Calculated properties

symmetric tilt grain boundary (102)[010] of C11b-type WSi₂ by PBEsol + Landauer transport (remark: the same calculation in r2SCAN missed its lab check on pure metals' clean boundaries; a lower structure may exist; sensitive to the cell, as the crystal has few channels) => specific resistance 9.03 fΩ m², mean electron reflection probability 60.2 %, Landauer conductance per area 0.06667 ×10¹⁵ S/m²
Pca2_1 HfO₂ (001) slab in vacuum (6 cation layers), polar axis c, 1×2 cell, with 2 × (OH⁻ added on the positive face and H⁺ added on the negative face), doped with 2 Dy for Hf and 1 O vacancy per 52 Å² cell, dopants in the outermost cation layer at the polarization's positive face by LDA on r2SCAN+rVV10 geometries (remark: the same calculation in r2SCAN+rVV10 missed its lab check; includes a lasting rearrangement of the host; the doped film is only metastable with the dopants in the middle) => segregation energy from the film's middle (negative if favorable) -0.086 eV per Dy
a stack of α-In2Se3 (fourfold side up), α-In2Se3 (fourfold side down) and α-In2Se3 (fourfold side down) (bottom to top) in AcBbA BcCaB CaAbC stacking, sites lettered from the bottom, anions in capitals by rev-vdW-DF2 with spin-orbit coupling (remark: not checked against measurements; rough, as the gap is nearly or fully closed) => valence band maximum relative to the vacuum above (at 0.30 of the way from Γ to M) -6.456 eV, share of the valence band maximum on layer 1 from the bottom 0.00 %, share of the valence band maximum on layer 2 from the bottom 0.00 %, share of the valence band maximum on layer 3 from the bottom 100 %, conduction band minimum relative to the vacuum above (at 0.08 of the way from Γ to K) -6.471 eV, share of the conduction band minimum on layer 1 from the bottom 2 %
regular O atom near the interface of amorphous SiO2 on β-Ga2O3(-201), 1.3 Å into the amorphous SiO2 from interface 2, total charge +1, reaction: among the atoms of O-H, a step that breaks Ga-O, Ga-O and O-H and forms O-H by HISS + transition-state theory with a kT/h prefactor (remark: one path at one site in one model; a more direct path may be much lower; not checked against measurements) => log10 of the zero-point-corrected forward rate per second (at 125 °C) 4.7, log10 of the zero-point-corrected forward rate per second (at 400 °C) 8.3
the gas-phase dissociative electron attachment e⁻ + SH(OiPr) → S(OiPr) + H⁻ by r2SCAN-D4//ωB97X-D3(BJ) (remark: not checked against measurements) => thermochemical threshold energy at 0 K 2.42 eV
4H-SiC (P63mc), F on C's site next to interstitial F, 4H polytype, charge +2, on the C site with 4 Si at 1.89 Å, atom: F with 2 Si at 1.76 to 1.80 Å and 1 F at 2.03 Å, part of the defect by r2SCAN ΔSCF (remark: such values missed their lab check, which had only other elements) => core-level F 1s binding-energy shift (relative to F on C's site at charge +1) 0.56 eV, initial-state part of the F 1s shift (relative to F on C's site at charge +1) 0.24 eV, final-state (screening) part of the F 1s shift (relative to F on C's site at charge +1) 0.32 eV
reaction chain-C6* → 2 CCC* on Al/Ni-terminated NiAl(110), chain-C6: a chain of bare carbon atoms by harmonic transition-state theory on optB88-vdW//rev-vdW-DF2 (remark: the same calculation in rev-vdW-DF2 missed its lab check on barriers) => log10 of the forward rate constant in s⁻¹ (200 °C) -2.9, log10 of the forward rate constant in s⁻¹ (300 °C) -0.4, log10 of the forward rate constant in s⁻¹ (400 °C) 1.4, log10 of the backward rate constant in s⁻¹ (300 °C, per site at unit coverages) 5.9
bare monoclinic HfO2(-111), surface Hf atom (bonded to 6 O, and to N of the adsorbate; 0.8 Å below the adsorbate-free surface's top heavy atom; one of 2 alike) beside intact adsorbed Hf(NEtMe)4, coverage 0.76 per nm² by HSE06 ΔSCF on r2SCAN+rVV10 geometries (remark: its lab check passed, but had no case like this; its calibration, in a metal, may not carry over; less sure for a transition metal in a compound) => core-level Hf 4f7/2 binding energy (from the vacuum level of the adsorbate-free surface, calibrated to one measured line) 21.30 eV